Simulation summary

When the complex formed by a substitutional Ge impurity at the La site and a substitutional N impurity at the O site ($\mathrm{Ge_{La}}$–$\mathrm{N_{O}}$) in A-type lanthana (charge +3, spin 1/2, on the O site with 4 La at a mean 2.39 Å, about C1 symmetry, nucleus: La with 6 O at 2.29 to 2.76 Å and 1 N at 2.71 Å, 2.71 Å from the atom with the most spin) is calculated with HSE06 (remark: the isotropic part lacks core polarization), the isotropic ¹³⁹La hyperfine coupling a is -5.56 MHz and the axial ¹³⁹La hyperfine coupling b (A∥ = a + 2b) is 4.02 MHz.